## hydroxyl-covered α-Al2O3(0001) bearing 5.1 bridging and 5.1 terminal OH per nm², Cl atom (in ClH2Si; bonded to Si; accepting an H bond from O) of reacted SiH2Cl2 (split into ClH3OSi (with OH from the slab, with no bond to the surface) and Cl (on Al)), coverage 0.73 per nm²
PBEsol ΔSCF on r2SCAN+rVV10 geometries results
remark: its lab check passed, but had no case like this; other products may be lower
binding energy Eb of the chlorine 2p3/2 level with respect to the vacuum level of the surface without adsorbates (calibrated to one measured line): 205.21 eV

## W(110)-(2×1)-O (θ = 1/2, 3-fold hollow sites), Cl atom (in Cl3Hf; bonded to Hf, and to W of the surface) of the adsorbed product of the step HfCl4 → HfCl3* + Cl*, coverage 0.88 per nm²
PBEsol ΔSCF on r2SCAN+rVV10 geometries results
remark: its lab check passed, but had no case like this; the product may have lower forms
Cl 2p3/2 core-level binding energy (CLBE, Fermi-level reference, aligned to one measured peak): 199.30 eV

## monoclinic ZrO2(001) after fluorination, with 7.5 F atoms/nm² in bridge sites, Cl atom (bonded to Zr of the surface) of reacted SiMe3Cl (split into C3H9Si (on O) and Cl (on Zr)), coverage 0.93 per nm²
HSE06 ΔSCF on r2SCAN+rVV10 geometries results
remark: its lab check passed, but had no case like this; other products may be lower
binding energy Eb of the chlorine 2p3/2 level with respect to the vacuum level of the surface without adsorbates (calibrated to one measured line): 203.47 eV

## TiO2(001) (anatase, hydroxylated, terminal OH at 4.7 nm⁻²), Cl atom (in Cl3Zr; bonded to Zr; accepting an H bond from O; one of 3 alike) of the adsorbed product of the step O-H* + ZrCl4 → O-ZrCl3* + HCl, coverage 0.78 per nm²
PBEsol ΔSCF on r2SCAN+rVV10 geometries results
remark: its lab check passed, but had no case like this; the real surface's full reconstruction is left out; the product may have lower forms
binding energy Eb of the chlorine 2p3/2 level with respect to the vacuum level of the surface without adsorbates (calibrated to one measured line): 204.15 eV

## clean monoclinic HfO2(001) surface, Cl atom (bonded to Ta, and to Hf of the surface; Cl-Ta 2.41 Å, Cl-surface Hf 2.79 Å) of intact adsorbed TaCl5, coverage 0.95 per nm²
r2SCAN ΔSCF on r2SCAN+rVV10 geometries results
remark: its lab check passed, but had no case like this; the surface is metastable, as it has a lower form; at best metastable, as a reacted form is lower
binding energy Eb of the chlorine 2p3/2 level with respect to the vacuum level of the surface without adsorbates (calibrated to one measured line): 205.24 eV

## Si(100)-(2×1), with one OH and one H on each dimer, and every OH on the same side of the row, Cl atom (in a molecule with no bond to the surface; bonded to 3 F) of intact adsorbed ClF3, coverage 0.85 per nm²
r2SCAN ΔSCF on r2SCAN+rVV10 geometries results
remark: the surface is metastable, as it has a lower form; at best metastable, as a reacted form is lower; less sure, as electrons probably drifted into a level that the hole pulls down; a charge-transfer final state, so the main line may lie higher; functionals disagree widely
binding energy Eb of the chlorine 2p3/2 level with respect to the vacuum level of the surface without adsorbates (calibrated to one measured line): 207.16 eV

## bare Al(111), Cl atom (bonded to Al of the surface) of the adsorbed product of the step SiCl4 → SiCl3* + Cl*, coverage 0.91 per nm²
r2SCAN ΔSCF on r2SCAN+rVV10 geometries results
remark: its lab check passed, but had no case like this; the product may have lower forms
Cl 2p3/2 core-level binding energy (CLBE, Fermi-level reference, aligned to one measured peak): 198.00 eV

## bare (10-10) face of beta-Si3N4, Cl atom (bonded to Si of the surface; one of 2 alike) of reacted AlCl3 (split into AlCl (on N) and 2 × Cl (on Si)), coverage 0.76 per nm²
HSE06 ΔSCF on r2SCAN+rVV10 geometries results
remark: its lab check passed, but had no case like this; other products may be lower
binding energy Eb of the chlorine 2p3/2 level with respect to the vacuum level of the surface without adsorbates (calibrated to one measured line): 205.47 eV

## clean (0001) surface of titanium, Cl atom (bonded to 3 Ti of the surface) of the adsorbed product of the step MoCl5 → MoCl4* + Cl*, coverage 0.84 per nm²
r2SCAN ΔSCF on r2SCAN+rVV10 geometries results
remark: its lab check passed, but had no case like this; the product may have lower forms
Cl 2p3/2 core-level binding energy (CLBE, Fermi-level reference, aligned to one measured peak): 199.65 eV

## bare Ge(100) p(2×2) surface with tilted dimers, Cl atom (bonded to Ge of the surface; one of 2 alike) of the adsorbed product of the step MoO2Cl* → MoO2* + Cl* (earlier: MoO2Cl2 dissociates at its bond to Cl), coverage 0.78 per nm²
HSE06 ΔSCF on r2SCAN+rVV10 geometries results
remark: its lab check passed, but had no case like this; the product may have lower forms
binding energy Eb of the chlorine 2p3/2 level with respect to the vacuum level of the surface without adsorbates (calibrated to one measured line): 203.03 eV

## α-quartz SiO2(10-10) with 7.6 vicinal silanols per nm², Cl atom (bonded to Al; accepting an H bond from O; one of 2 alike) of intact adsorbed AlCl3, coverage 0.76 per nm²
r2SCAN ΔSCF on r2SCAN+rVV10 geometries results
remark: its lab check passed, but had no case like this
binding energy Eb of the chlorine 2p3/2 level with respect to the vacuum level of the surface without adsorbates (calibrated to one measured line): 205.05 eV